DFT results

SevenNet-l3i5 (machine-learned potential) run on Bi1 In3 Sn1 (P21/m) finished: cell volume per atom = 29 Å3/atom
LDA run on Rb1 Se1 (P31m), substitutional bismuth impurity at the selenium site (Bi_Se) (site 2 of 2), 1 in 18 finished: net spin magnetic moment per cell = 1 μB, largest atomic spin magnetic moment = 0.216 μB
r2SCAN run on Ag3 Au8 Sr1 (Cm), substitutional zinc impurity at the silver site (Zn_Ag) (next to 3 Ag, 12 Au and 1 Sr), 1 in 9 finished: D(E) averaged from about 0.4 eV below to about 0.4 eV above EF = 0.248 states/eV per atom
PBEsol+DMFT run on (0001) Cl6 K2 Nb1 surface (P-3m1), 11.3 Å film finished: largest screened d-shell local moment in the paramagnetic phase = 0.917 μB, maximum instantaneous local moment of a d shell = 1.594 μB
GLLB-SC run on I4 S1 Se1 Sr4 (C2/m) (remark: doubtful) finished: average electron effective mass = 0.59 mₑ
PET-MAD-S 1.6 (machine-learned potential) run on Ge2 N4 Sn1 (Fd-3m) finished: K0 = 212 GPa
PBEsol+D3 run on Ba1 F1 S1 (C2/m), substitutional lanthanum impurity at the barium site (La_Ba), 1 in 8 finished: net spin magnetic moment per cell = 1 μB, largest atomic spin magnetic moment = 0.256 μB
vdW-DF-cx run on Ca2NiWO6 (P21/c) (remark: doubtful: it includes the strain energy of another functional's geometry) finished: formation energy = -2.6 eV atom⁻¹
HSE06 run on Al2 Nb1 Ta2, (100)-oriented film, about 14 Å thick (on the ordered crystal's own axes) finished: WF = 4.4 eV
PBEsol run on Ge2 W1 (I4/mmm), substitutional silicon impurity at the germanium site (Si_Ge), 1 in 18 finished: substitutional energy = -0.5 eV
r2SCAN run on (111) Ca6 O1 Sn2 surface (Fm-3m), 22.5 Å film finished: specific surface energy = 0.9 J m⁻²
PBEsol run on Ti2Pd2InGa (P-6m2), neutral Ga-on-In antisite, 36-atom cell finished: D(E) averaged from about 0.4 eV below to about 0.4 eV above EF = 0.719 states/eV per atom